First-principles data

Crystal & Symmetry & Case & Functional & Remark & Result \\
\hline
CdBaAs$_{2}$O$_{7}$ & P$\bar{1}$, No. 2 & T = 300 K & r2SCAN meta-GGA & - & lattice thermal conductivity (a) 1.4 W/(m K); lattice thermal conductivity (b) 1.1 W/(m K); lattice thermal conductivity (c) 1.1 W/(m K) \\
PrHo3S6 & P2_1/m & - & r2SCAN meta-GGA & - & rms displacement along one axis at 0 K (Pr) 0.035 Å; rms displacement along one axis at 0 K (Ho) 0.034 Å; rms displacement along one axis at 0 K (S) 0.050 Å \\
10H-zinc monosulfide & - & - & r2SCAN meta-GGA & - & rms displacement along one axis at 298 K (Zn) 0.103 Å; rms displacement along one axis at 298 K (S) 0.090 Å \\
rock-salt NbC & Fm-3m & - & r2SCAN meta-GGA & - & rms displacement along one axis at 0 K (Nb) 0.033 Å; rms displacement along one axis at 0 K (C) 0.051 Å \\
MnCuCaTe$_{3}$ & P2$_{1}$/m, No. 11 & - & r2SCAN+rVV10 & without LO-TO splitting & highest zone-center phonon frequency 189 cm⁻¹ \\
Ba4ZrSe6 & R-3c & at 600 K & r2SCAN+rVV10 & - & lattice thermal conductivity (a) 0.64 W/(m K); lattice thermal conductivity (b) 0.64 W/(m K); lattice thermal conductivity (c) 0.84 W/(m K) \\
InZn$_{2}$SbO$_{6}$ & R3, No. 146 & holes & r2SCAN + spin-orbit coupling & - & Seebeck coefficient at 300 K (doping 1e+18 per cm³) 764 μV/K; Seebeck coefficient at 300 K (doping 1e+19 per cm³) 566 μV/K; Seebeck coefficient at 300 K (doping 1e+20 per cm³) 369 μV/K; Seebeck coefficient at 300 K (doping 1e+21 per cm³) 182 μV/K \\
Hg$_{2}$OCl & C2/c, No. 15 & T = 300 K & r2SCAN meta-GGA & - & cubic forces at classical thermal displacements percent of harmonic 22; four phonon percent of heat carrying phonons scattering 19; tunnelling percent of conductivity 17 \\
Ba2LaZn2TaO8 & P4/mmm & electrons & r2SCAN + spin-orbit coupling & The undoped crystal's own electrons and holes change the coefficient by 10 μV/K or more up to 10¹⁸ per cm³ at 300 K, up to 10¹⁹ at 600 K and up to 10²⁰ at 900 K, and the second set's often at heavier doping and lower temperature too. Those values hang on the gap, and on giving electrons and holes the same relaxation time. r2SCAN usually makes a gap too narrow. HSE06 gives these bands a gap of 1.27 eV & Seebeck coefficient at 600 K (doping 1e+18 per cm³) -86 μV/K; Seebeck coefficient at 600 K (doping 1e+19 per cm³) -196 μV/K; Seebeck coefficient at 600 K (doping 1e+20 per cm³) -126 μV/K \\
Pt3Si & C2/m & - & PBEsol + spin-orbit coupling & - & plasma energy 1.7 eV; root mean square Fermi speed 0.37 ×10⁶ m/s; states of both spins at Fermi level 0.12 per eV per atom; electron phonon coupling lambda 0.09; transport electron phonon coupling 0.09; phonon energy below which half of the transport coupling lies 12 meV \\
Al$_{2}$BaGeS$_{6}$ & P1, No. 1 & - & r2SCAN meta-GGA & - & isochoric specific heat at 298 K 0.474 J/(g K) \\
Cs$_{3}$B$_{12}$H$_{12}$Br & R$\bar{3}$m, No. 166 & holes & HSE06 + spin-orbit coupling & - & Seebeck coefficient at 900 K (doping 1e+18 per cm³) 782 μV/K; Seebeck coefficient at 900 K (doping 1e+19 per cm³) 583 μV/K; Seebeck coefficient at 900 K (doping 1e+20 per cm³) 384 μV/K; Seebeck coefficient at 900 K (doping 1e+21 per cm³) 182 μV/K \\
Ba2GaSnAs & P21/m & - & r2SCAN+rVV10 & - & mean phonon frequency 105 cm-1; Debye temperature of the mean phonon frequency 201 K; widest phonon gap 79 cm-1; zero point energy 19.5 meV/atom; isochoric specific heat at 298 K 0.226 J/(g K) \\
WCrYO$_{6}$ & Pna2$_{1}$, No. 33 & - & r2SCAN+U and HSE06 & - & largest longitudinal e 0.37 C/m²; largest longitudinal d 2.4 pC/N; largest shear d 4.8 pC/N; size of hydrostatic d 0.2 pC/N; largest longitudinal g 16.3 mV m/N; largest thickness coupling k2 0.3 % \\
Pb$_{2}$OClF & Cmme, No. 67 & - & r2SCAN meta-GGA & - & rms displacement along one axis at 0 K (Pb) 0.036 Å; rms displacement along one axis at 0 K (O) 0.059 Å; rms displacement along one axis at 0 K (Cl) 0.070 Å; rms displacement along one axis at 0 K (F) 0.071 Å \\
half-Heusler SnPtTi & - & - & r2SCAN meta-GGA & - & largest shear thickness coupling k2 1.8 %; largest clamped film e31f 0.57 C/m²; largest harvesting figure 1.5 GPa \\